DFT results

A phosphorus-on-oxygen substitution in cubic LaOH (space group F4̄3m, #216) (1-in-8 replacement) was studied in DD-RSH-CAM, where its theoretical largest Eg near the Fermi energy equals 2.394 eV, its M_tot per cell equals 1 μ_B and its maximum site-projected spin moment equals 0.332 μ_B.

The (010) facet of orthorhombic BaSi (barium monosilicide) (space group Pnma, #62) (d_slab = 4.1 Å) was studied in MVS, where its mean density of states in a window of roughly ±0.2 eV centred on EF equals 0.917 states/eV per atom.

A tungsten-on-plutonium substitution in rock-salt plutonium monoselenide (1-in-16 replacement) was studied in r²SCAN, where its substitution energy E_sub equals 8.03 eV.

The (110) surface of V3W3N4 (space group P4mm) (8.2 Å film) was studied in r²SCAN, where its mean density of states in a window of roughly ±0.2 eV centred on EF equals 0.649 states/eV per atom.

Within HSE, CdZn2O3 (space group P21) is found to have a theoretical largest Eg near the Fermi energy of 1.837 eV and a theoretical electronic gap between occupied and empty levels of 1.837 eV.

A neutral germanium-on-gallium antisite in cubic PtGaGe (space group F4̄3m, #216) (24 atoms/cell) was studied in GGA-PBEsol, where its mean density of states in a window of roughly ±0.4 eV centred on EF equals 0.296 states/eV per atom.

Within r²SCAN, a gallium-on-silicon substitution (site 2 of 3) in beta′-Mg₉Si₅ (1-in-10 replacement) is found to have a unit cell dimension a of 7.158 Å, a unit cell dimension c of 12.29 Å, an avg. dopant–NN distance (7 neighbors) of 2.785 Å and a volume change per atom of 0.497 %.

Within r²SCAN+D3(BJ), a neutral H interstitial in Sr3Ag2In9 (space group C2/m) (28-atom cell) is found to have a mean density of states in a window of roughly ±0.4 eV centred on EF of 0.256 states/eV per atom.

A silver-on-calcium substitution in orthorhombic Ca₂Al₂O₅ (dicalcium aluminate) (space group Ima2, #46) (1-in-8 replacement) was studied in r²SCAN, where its M_tot per cell equals 1 μ_B and its maximum site-projected spin moment equals 0.405 μ_B.

Within MACE-MPA-0+D3(BJ) (machine-learned potential), the (001) facet of B-tantalum pentoxide (space group C2/c, #15) (d_slab = 8.0 Å) is found to have a surface energy γ of 1.58 J m⁻².

monoclinic BiSbSeTe₂ (space group P2/m, #10) was studied in rev-vdW-DF2, where its excess enthalpy over a mechanical mixture of R3̄m Sb₂SeTe₂ and R3̄m Bi₂SeTe₂ equals 2.204 meV/atom.

monoclinic ordered MgTe₀.₇₅S₀.₂₅ (space group Cm, #8) was studied in GGA-PBEsol, where its static k value equals 8.1.

Within PET-OMat-S (machine-learned potential), a chlorine-on-selenium substitution in tetragonal NpOSe (space group P4/nmm, #129) (1-in-8 replacement) is found to have a substitution energy E_sub of -1.25 eV.

Within r²SCAN, a neutral hafnium-on-vanadium antisite in rhombohedral Hf₂V₃Rh (space group R3̄m, #166) (24 atoms/cell) is found to have an average outward displacement of the defect's nearest neighbors of 0.081 Å and a max. displacement of host atoms of 0.101 Å.

A tellurium-on-bromine substitution in cubic ordered FrCl₀.₂₅Br₀.₇₅ (space group Pm3̄m, #221) (1-in-12 replacement) was studied in DD-r²SCANH (remark: doubtful), where its theoretical largest Eg near the Fermi energy equals 3.313 eV.

The (11-20) surface of KAgF6 (space group R-3m) (11.5 Å film) was studied in HSE, where its EA equals 7.90 eV.

A neutral vacancy on the tellurium sublattice (site 5 of 5) in trigonal MgZn₅SeTe₅ (space group P3m1, #156) (36 atoms/cell) was studied in HSE, where its theoretical largest Eg near the Fermi energy equals 1.966 eV and its theoretical electronic gap between occupied and empty levels equals 1.966 eV.

The (101̄1) facet of rhombohedral Rh₂Ni₃ (space group R3̄m, #166) (d_slab = 8.9 Å) was studied in PET-OMat-S (machine-learned potential), where its surface energy γ equals 2.17 J m⁻².

Within r²SCAN, a neutral vacancy on the zirconium sublattice in tetragonal ZrIrIn₅ (space group P4/mmm, #123) (28-atom cell, μi = μi(pure element)) is found to have a formation enthalpy of 0.38 eV.

Within MACE-MPA-0 (machine-learned potential), an indium-on-magnesium substitution in tetragonal CaMgP (space group I4/mmm, #139) (1-in-10 replacement) is found to have a substitution energy E_sub of 0.43 eV.

Within SOGGA, a neutral bismuth-on-palladium antisite (site 2 of 5) in tetragonal ZrPd₁₄Bi (space group P4/mmm, #123) (32 atoms/cell) is found to have a mean density of states in a window of roughly ±0.4 eV centred on EF of 0.886 states/eV per atom.

Ga2TeS (space group P-3m1) was studied in CHGNet 0.3.0+D3(BJ) (machine-learned potential), where its cell volume per atom equals 24.3 A^3/atom.

Within MACE-MPA-0 (machine-learned potential), the (101̄1) facet of rhombohedral Ca₄Ag₂Ga (space group R3̄m, #166) (d_slab = 13.1 Å) is found to have a surface energy γ of 0.55 J m⁻².

Within TASK, a hafnium-on-zirconium substitution in a sheet of ordered Zr₀.₅Ti₀.₅S₂ (1-in-6 replacement) is found to have an EA of 5.52 eV.

Within HSE, the (010) facet of orthorhombic FrPbBi (space group Imm2, #44) (d_slab = 10.8 Å) is found to have a theoretical energy gap of 0.93 eV.

The (001) surface of La5YIn6 (space group Immm) (8.2 Å film) was studied in PET-OMat-S (machine-learned potential), where its surface energy γ equals 0.71 J m⁻².

The (10-10) surface of MgPb3S2Se2 (space group R-3m) (3.6 Å film) was studied in HSE, where its theoretical minimum direct band gap equals 0.835 eV.

Within GGA-PBEsol, orthorhombic Ti₃Pt₂NiGe₃ (space group Imm2, #44) (remark: without LO-TO splitting) is found to have a highest phonon wavenumber at q = 0 (without LO–TO splitting) of 309 cm⁻¹.

Within GGA-PBEsol, rhombohedral NpRh₃ (space group R3̄m, #166) is found to have a transverse sound velocity vt of the polycrystalline aggregate of 2.336 km s⁻¹ and a ΘD (elastic) of 313.3 K.

Within SevenNet-l3i5 (machine-learned potential), a neutral vacancy on the barium sublattice (site 1 of 2) in tetragonal Ba₃TaSn₂O₉ (space group P4/mmm, #123) (30-atom cell, μi = μi(pure element)) is found to have a formation enthalpy of 3.56 eV.

monoclinic Cu₅Si (pentacopper silicide) (space group Cm, #8) was studied in GGA-PBEsol, where its mean density of states in a window of roughly ±0.4 eV centred on EF equals 0.304 states/eV per atom.

Within GGA-PBEsol, the (001) facet of monoclinic ZrSnO₄ (space group C2/c, #15) (d_slab = 3.8 Å) is found to have an EA of 4.08 eV.